Calculated properties

At the PET-OMat-S (machine-learned potential) level, Au(Cu) in CuPbF6 in P-1 (1 in 4) shows a substitution energy of 2.2 eV.

At the PET-OMat-S (machine-learned potential) level, Cu(Si) in Ba2Ga3Si in P-6m2 (1 in 4) shows a substitution energy of 0.5 eV.

According to SOGGA, Zn(Al) in NiCuAl2 in Fm-3m (1 in 16) has a substitution energy of 0.4 eV.

At the r²SCAN level, Hg(Al) (6-fold site) in Nb6Al7 in R-3m (1 in 28) shows a substitution energy of 0.6 eV.